Calculated properties

## KRb3Sr4Bi3As (space group I4mm)
rev-vdW-DF2 results
remark: doubtful: it includes the strain energy of another functional's geometry
alloy formation enthalpy from the I4mm parent compounds KRb3Sr4Bi4 and KRb3Sr4As4: 8.124 meV per atom